Simulation summary

crystal  space group  functional  result
nickel ultraphosphate  P$\bar{1}$  r2SCAN+U  effective density of states in the valence band at room temperature 2e+20 cm^-3; energy separation to the next valence band of the same spin 0.02 eV; magnitude of the VBM offset between spin channels 0.17 eV
FeInNpO$_{6}$  P4$_{2}$nm  r2SCAN+U  effective density of states in the valence band at room temperature 2.5e+21 cm^-3; energy separation to the next valence band of the same spin 0.00 eV; magnitude of the VBM offset between spin channels 0.34 eV
Cs$_{2}$PbCo$_{3}$F$_{12}$  P$\bar{1}$  r2SCAN+U  effective density of states in the valence band at room temperature 4e+20 cm^-3; energy separation to the next valence band of the same spin 0.05 eV; magnitude of the VBM offset between spin channels 0.68 eV
Cs$_{6}$Fe$_{3}$Br$_{14}$  P1  r2SCAN+U+rVV10  effective density of states in the valence band at room temperature 4.2e+20 cm^-3; energy separation to the next valence band of the same spin 0.71 eV; magnitude of the VBM offset between spin channels 0.79 eV
Sc$_{2}$V$_{2}$O$_{7}$  C2/m  r2SCAN+U  effective density of states in the valence band at room temperature 1.2e+20 cm^-3; energy separation to the next valence band of the same spin 0.07 eV; magnitude of the VBM offset between spin channels 2.62 eV
Co$_{2}$MnV$_{3}$(PO$_{4}$)$_{6}$  P1  r2SCAN+U  effective density of states in the valence band at room temperature 5.4e+20 cm^-3; energy separation to the next valence band of the same spin 0.10 eV; magnitude of the VBM offset between spin channels 1.66 eV
SrUCl$_{6}$  R$\bar{3}$  r2SCAN+U  effective density of states in the valence band at room temperature 1.2e+21 cm^-3; energy separation to the next valence band of the same spin 0.02 eV; magnitude of the VBM offset between spin channels 1.39 eV
C$_{12}$H$_{24}$Cl$_{2}$CuMn$_{2}$N$_{4}$O$_{8}$  P$\bar{1}$  r2SCAN+rVV10  effective density of states in the valence band at room temperature 1.5e+21 cm^-3; energy separation to the next valence band of the same spin 0.71 eV; magnitude of the VBM offset between spin channels 0.00 eV
Ba$_{2}$Ru$_{3}$O$_{9}$(OH)  P2$_{1}$2$_{1}$2$_{1}$  r²SCAN  effective density of states in the valence band at room temperature 7.8e+20 cm^-3; energy separation to the next valence band of the same spin 0.00 eV; magnitude of the VBM offset between spin channels 0.14 eV
Li$_{6}$CaAmO$_{6}$  P$\bar{3}$1c  r²SCAN  effective density of states in the valence band at room temperature 1.2e+20 cm^-3; energy separation to the next valence band of the same spin 0.24 eV; magnitude of the VBM offset between spin channels 1.82 eV
CrPaRuO$_{6}$  P$\bar{3}$1c  r2SCAN+U  effective density of states in the valence band at room temperature 8.5e+19 cm^-3; energy separation to the next valence band of the same spin 0.07 eV; magnitude of the VBM offset between spin channels 0.57 eV
Na$_{3}$NpV$_{2}$S$_{6}$  C2/m  r²SCAN  effective density of states in the valence band at room temperature 1.2e+20 cm^-3; energy separation to the next valence band of the same spin 0.01 eV; magnitude of the VBM offset between spin channels 1.27 eV
pseudo-hollandite TlCr$_{5}$Se$_{8}$  -  r²SCAN  effective density of states in the valence band at room temperature 5.6e+19 cm^-3; energy separation to the next valence band of the same spin 0.11 eV; magnitude of the VBM offset between spin channels 0.31 eV
SrPb$_{2}$PuO$_{6}$  C2/m  r²SCAN  effective density of states in the valence band at room temperature 1.9e+20 cm^-3; energy separation to the next valence band of the same spin 0.59 eV; magnitude of the VBM offset between spin channels 0.76 eV
Cs$_{3}$CuCl$_{5}$  Ibam  r2SCAN+rVV10  effective density of states in the valence band at room temperature 1.8e+20 cm^-3; energy separation to the next valence band of the same spin 0.00 eV; magnitude of the VBM offset between spin channels 0.15 eV
C28H28N2NiO2S4  P-1  r2SCAN+rVV10  effective density of states in the valence band at room temperature 4.3e+20 cm^-3; energy separation to the next valence band of the same spin 0.38 eV; magnitude of the VBM offset between spin channels 0.80 eV
Rb$_{2}$WF$_{6}$  P$\bar{3}$m1  r2SCAN+U  effective density of states in the valence band at room temperature 1.1e+21 cm^-3; energy separation to the next valence band of the same spin 0.00 eV
MnPaPu2O8  P-1  r²SCAN  effective density of states in the valence band at room temperature 9.3e+19 cm^-3; energy separation to the next valence band of the same spin 0.05 eV; magnitude of the VBM offset between spin channels 1.37 eV
C$_{9}$H$_{12}$Cl$_{2}$CuN$_{4}$  P$\bar{1}$  r2SCAN+rVV10  effective density of states in the valence band at room temperature 4.4e+20 cm^-3; energy separation to the next valence band of the same spin 0.00 eV; magnitude of the VBM offset between spin channels 0.28 eV
BaV(BO$_{3}$)$_{2}$  R$\bar{3}$  r2SCAN+U  effective density of states in the valence band at room temperature 4.4e+20 cm^-3; energy separation to the next valence band of the same spin 1.34 eV; magnitude of the VBM offset between spin channels 0.86 eV
Rb$_{3}$PaNp$_{3}$S$_{8}$  R$\bar{3}$m  r2SCAN+rVV10  effective density of states in the valence band at room temperature 8.7e+20 cm^-3; energy separation to the next valence band of the same spin 0.32 eV; magnitude of the VBM offset between spin channels 2.59 eV
LiAgPuF$_{6}$  P$\bar{3}$1c  r²SCAN  effective density of states in the valence band at room temperature 9.4e+20 cm^-3; energy separation to the next valence band of the same spin 0.00 eV; magnitude of the VBM offset between spin channels 0.12 eV
KCr$_{3}$O$_{5}$  C2/m  r2SCAN+U  effective density of states in the valence band at room temperature 2.2e+20 cm^-3; energy separation to the next valence band of the same spin 0.04 eV; magnitude of the VBM offset between spin channels 0.03 eV
CaCr2S4  Imma  r²SCAN  effective density of states in the valence band at room temperature 1.3e+20 cm^-3; energy separation to the next valence band of the same spin 0.07 eV; magnitude of the VBM offset between spin channels 0.13 eV